crystal, symmetry, system, functional, remark, result
Au8TiZr, #83, -, r²SCAN, doubtful, density of states within about 0.2 eV of the Fermi level 0.474 states/eV per atom
ZnMgTi2Sc4N2, #139, -, r²SCAN+rVV10, -, density of states within about 0.2 eV of the Fermi level 0.496 states/eV per atom
TiZr2SSe5, #8, -, DFT-LDA, -, density of states within about 0.2 eV of the Fermi level 0.180 states/eV per atom
SnHf4PN2, #187, -, HISS, -, density of states within about 0.2 eV of the Fermi level 0.228 states/eV per atom
GaMnIr2, #123, lattice fixed to that of Ir2ZnGa, r²SCAN, -, density of states within about 0.2 eV of the Fermi level 0.522 states/eV per atom; mean Fermi velocity 3.773 10⁵ m/s; spin polarisation near the Fermi level 78.46 %; largest spin moment on one atom 3.862 μB
Ru2VTiSi4, #123, -, TASK, "doubtful: the cells may be in different spin or electronic states, so their differences needn't come from the stated change", density of states within about 0.2 eV of the Fermi level 0.501 states/eV per atom
CaC2-type yttrium dicarbide, -, -, HSE03, -, density of states within about 0.2 eV of the Fermi level 0.226 states/eV per atom; mean Fermi velocity 10.30 10⁵ m/s
Zr4NiSn, I422, -, vdW-DF3-opt2, -, density of states within about 0.2 eV of the Fermi level 1.193 states/eV per atom
Au2NbTa, #123, lattice fixed to that of TaNbPd2, GGA-PBEsol, -, "density of states within about 0.2 eV of the Fermi level 0.737 states/eV per atom; Drude plasma energy (mean over directions) 7.174 eV; Drude plasma energy (in the basal plane) 7.820 eV; Drude plasma energy (along c) 5.667 eV; resistivity times mean free path, ρλ (mean over directions) 6.628 10⁻¹⁶ Ω m²; resistivity times mean free path, ρλ (in the basal plane) 5.429 10⁻¹⁶ Ω m²"
A15 V3Au, Pm-3n, "+2.4% biaxial strain in the (001) plane, other dimensions held", HSE, "doubtful: the average over energy may be far from the value at the Fermi level itself, and can even change the other way", density of states within about 0.2 eV of the Fermi level 0.781 states/eV per atom
IrCoTi2La, #63, -, GGA-PBEsol, -, density of states within about 0.2 eV of the Fermi level 0.910 states/eV per atom
SnAu2MgSr, #119, -, TPSS, -, density of states within about 0.2 eV of the Fermi level 0.527 states/eV per atom